DFT results

1. SrCuGe3 (I4mm), compare: mixture: BEEF-vdW against the same mixture relaxed again BEEF-vdW energy relative to the mixture of competing phases 30 meV/atom
2. GaOZr3 (Cmcm, No. 63), compare: mixture: BEEF-vdW against the same mixture relaxed again BEEF-vdW energy relative to the mixture of competing phases -1 meV/atom
3. Zr5Sb3O (P63/mcm), compare: mixture: BEEF-vdW against the same mixture relaxed again BEEF-vdW energy relative to the mixture of competing phases 70 meV/atom
4. Ag2SiS3 (P21/c), compare: mixture: BEEF-vdW against the same mixture relaxed again BEEF-vdW energy relative to the mixture of competing phases 9 meV/atom
5. Al17La2 (R-3m, No. 166), compare: mixture: BEEF-vdW against the same mixture relaxed again BEEF-vdW energy relative to the mixture of competing phases 21 meV/atom